Calculated properties

Formula & Space group & System & Method & Remark & Total magnetic moment per atom [μB per atom] \\
\hline
IrCo$_2$Pt & R-3m & (11-20) facet, 5.3 Å slab & PBEsol & - & 1.12 \\
NpPd$_2$Si$_2$ & I4/mmm & (100) facet, 4.0 Å slab & r2SCAN & not the ground state & 0.81 \\
Fe2NiAs & I4/mmm & (100) surface, 7.0 Å film & LDA & - & 1.48 \\
Co$_3$PdNi$_2$ & P-6m2 & (11-20) facet, 6.3 Å slab & vdW-DF2 & - & 1.18 \\
Ir3Co & P-6m2 & (11-20) surface, 8.1 Å film & HSE06 & - & 0.70 \\
HfTi$_2$VSe$_8$ & P2/m & - & BEEF-vdW & - & 0.11 \\
IrCo & P-6m2 & - & r2SCAN+rVV10 & - & 1.27 \\
MgZr3Co2 & P4/mmm & (110) surface, 6.5 Å film & HSE06 & - & 0.23 \\